r2SCAN predicts that C on O's site next to La on Zr's site in HfZrO4 (space group Pc) (polar orthorhombic phase, Hf and Zr in alternate (001) planes, charge +1, on the O site with 2 Hf at 2.13 to 2.25 Å and 2 Zr at 2.13 to 2.26 Å) (remark: such values missed their lab check) has an initial-state O 1s core-level binding energy shift relative to the pristine crystal for an atom 3.2 Å from the defect center of -0.25 eV, an initial-state O 1s core-level binding-energy shift relative to the perfect crystal (single atom 3.3 Å from the defect center, lower value of the 2 inequivalent sites at that distance) of -0.33 eV, an initial-state O 1s core-level binding energy shift relative to the pristine crystal for an atom 3.3 Å from the defect center (higher value of 2 inequivalent site types at that distance) of 0.18 eV, an initial-state O 1s core-level binding energy shift relative to the pristine crystal for an atom 3.8 Å from the defect center of -0.16 eV, an initial-state O 1s core-level binding energy shift relative to the pristine crystal for an atom 4.2 Å from the defect center of 0.23 eV and an initial-state O 1s core-level binding energy shift relative to the pristine crystal for an atom 4.6 Å from the defect center of 0.36 eV.